First-principles data

Ag₈GeTe₆ (Pmn2₁) | r2SCAN+rVV10 | electron mass parallel to the a-axis 0.29 mₑ | effective electron mass in the b direction 0.34 mₑ | effective mass of electrons along the crystallographic c axis 0.42 mₑ
RbH2PO3 (P21/c) | DFT (r2SCAN) | me* at 5° from the ab-plane normal 1.4 mₑ | effective electron mass in the b direction 2.9 mₑ | me* at 5° from a 4.7 mₑ
CPONCl₂ (P2₁/c) | r2SCAN+rVV10 | me* at 5° from the ab-plane normal 2.3 mₑ | effective electron mass in the b direction 4.6 mₑ | me* at 5° from a 8.1 mₑ
Na₄Sm₃BiSe₈ (R-3m) | r2SCAN+rVV10 | me* in the ab plane 0.61 mₑ | effective mass of electrons along the crystallographic c axis 0.78 mₑ
NaBiWO₄(SeO₄) (I-4) | DFT (r2SCAN) | me* in the ab plane 0.96 mₑ | effective mass of electrons along the crystallographic c axis 7.3 mₑ
YbBr₃ (R-3) | r2SCAN+rVV10 | me* in the ab plane 19 mₑ | effective mass of electrons along the crystallographic c axis 5.0 mₑ
CuV(PO₄)₂ (P2₁/m) | DFT (r2SCAN) | effective electron mass in the b direction 3.8 mₑ | electron mass parallel to the a-axis 3.9 mₑ
SrGa₄O₇ (Pmn2₁) | DFT (r2SCAN) | effective mass of electrons along the crystallographic c axis 0.36 mₑ | effective electron mass in the b direction 0.36 mₑ | electron mass parallel to the a-axis 0.37 mₑ
Ag₂Cr₂TiS₆ (P-31m) | DFT (r2SCAN) | me* in the ab plane 1.1 mₑ | effective mass of electrons along the crystallographic c axis 6.2 mₑ
perovskite TmCoO₃ | r2SCAN+U | electron mass parallel to the a-axis 1.0 mₑ | effective mass of electrons along the crystallographic c axis 1.0 mₑ | effective electron mass in the b direction 20 mₑ
monoclinic FeAsO₄ (P2₁/c) | r2SCAN+U | me* at 3° from a 25 mₑ | effective electron mass in the b direction 33 mₑ
Sr₂NpZrS₆ (P2₁/c) | r2SCAN+rVV10 | effective electron mass in the b direction 6.1 mₑ | CB effective mass me* at 25° from the a* direction 8.5 mₑ | electron effective mass at 5° from [10−1] 30 mₑ
Na₃EuF₇ (Cm) | DFT (r2SCAN) | me* at 7° from a 10 mₑ | effective electron mass in the b direction 14 mₑ | me* at 7° from the ab-plane normal 21 mₑ
La₃GdO₄Cl₄ (Pmm2) | DFT (r2SCAN) | effective electron mass in the b direction 3.8 mₑ | electron mass parallel to the a-axis 3.9 mₑ | effective mass of electrons along the crystallographic c axis 6.4 mₑ
Ba5Os3O15Cl (P63cm) | DFT (r2SCAN) | me* in the ab plane 30 mₑ | effective mass of electrons along the crystallographic c axis 17 mₑ
AgCoF6 (P-1) | r2SCAN+U+rVV10 | me* at 21° from a 2.8 mₑ | electron effective mass at 21° from [10−1] 4.5 mₑ
Sr₂CaAl₂As₄ (C2/m) | r2SCAN+rVV10 | effective electron mass in the b direction 0.12 mₑ | me* at 7° from the ab-plane normal 0.62 mₑ | me* at 7° from a 1.5 mₑ
Li4SrBi2 (R-3m) | DFT (r2SCAN) | me* in the ab plane 0.48 mₑ | effective mass of electrons along the crystallographic c axis 0.25 mₑ
Mn₂PdI₆ (P-31m) | r2SCAN+U+rVV10 | me* in the ab plane 2.3 mₑ | effective mass of electrons along the crystallographic c axis 11 mₑ
marcasite-type OsAs₂ | DFT (r2SCAN) | electron mass parallel to the a-axis 0.61 mₑ | effective mass of electrons along the crystallographic c axis 0.65 mₑ | effective electron mass in the b direction 1.4 mₑ
AlC3NS2Cl5 (P-1) | r2SCAN+rVV10 | electron effective mass at 11° from [10−1] 1.8 mₑ | electron effective mass at 17° from [101] 3.6 mₑ | effective mass of electrons (3° from the normal to the a–c plane) 45 mₑ
RbAuPuSe₃ (Cmcm) | r2SCAN+rVV10 | electron mass parallel to the a-axis 3.3 mₑ | effective mass of electrons along the crystallographic c axis 30 mₑ
SrGeN₂ (C2/c) | DFT (r2SCAN) | me* at 4° from the ab-plane normal 0.89 mₑ | electron effective mass perpendicular to that direction 0.43 mₑ
Cs₂CN₂ (Immm) | r2SCAN+rVV10 | electron mass parallel to the a-axis 0.48 mₑ | effective electron mass in the b direction 0.66 mₑ | effective mass of electrons along the crystallographic c axis 0.69 mₑ